Formula	Case	Method	Remark	Initial-state chemical shift of the O 1s binding energy from its mean in the defect-free film [eV]	O 1s BE shift (initial state only, same atom, defective minus pristine) [eV]
amorphous InGaZnO4 of low density (4.75 g/cm³)	O atom (bonded to 2 In and 1 Ga; 3.55 Å from the defect) at interstitial H (charge -1; as a hydroxyl; nearest metals Ga at 2.3 Å, Zn at 2.5 Å, Ga at 2.7 Å, Ga at 2.8 Å and Zn at 3.0 Å)	DFT-r2SCAN	not checked against measurements; a learned potential made the glass; it may ionize in a larger cell; metals trap two of the electrons, and in HSE06 such forms are almost never as stable as charge +1; includes a lasting rearrangement of the glass; without the cell's charged background, about 0.2 eV higher per unit of positive charge; with the core hole its sign may differ	0.34	-0.10